First-principles data

When the Cl_Mo-H_i pair in Mo (molybdenum) (space group Im-3m) (108-atom host supercell, defects separated by 2.89 Å, no host atom adjacent to both, 4 molybdenum atoms next to the hydrogen) is calculated with PBEsol on rescaled r²SCAN geometries (remark: not checked against measurements), the E_b (positive if bound) is 0.287 eV.
We ran r2SCAN on the Ta-P pair (Ta on Cu's site and P on Cu's site) in Cu (space group Fm-3m) (108-site supercell, 2.52 Å apart, on lattice sites 2.53 Å apart, sharing 4 host neighbours) (remark: this method missed its lab check on indium's pairs in Cu and Ag) and found that its E_b (positive if bound) is 0.324 eV.
When the Al-Cl complex (substitutional Al and off-center substitutional Cl on two Ru sites) in ruthenium (space group P6₃/mmc) (96-site supercell, 3.08 Å apart, on lattice sites 2.65 Å apart, sharing no host neighbours, Cl beside 3 Ru) is calculated with RPBE on rescaled r²SCAN geometries (remark: the same calculation in r2SCAN missed its lab check on indium's pairs in Cu and Ag; may include binding to the vacancy beside Cl; the interaction reaches far, so further shells and periodic images may matter), the E_b (positive if bound) is 0.226 eV.
When the N–N interstitial–interstitial complex in Co (cobalt) (space group Fm-3m) (108-site cell, pair separation 4.96 Å, no common host neighbours, 6 Co neighbours per N) is calculated with r2SCAN (remark: not checked against measurements; r2SCAN overstates cobalt's moment), the E_b (positive if bound) is 0.040 eV.